Computed values

When CrRuIrGa (space group R3m) (+2% uniaxial strain along [1-100], other dimensions held) is calculated with r²SCAN, the average nearest-neighbour interatomic distance is 2.592 Å, the shortest Ru–neighbor distance in the first coordination shell is 2.592 Å and the first-shell Ru bond distance (max.) is 2.647 Å.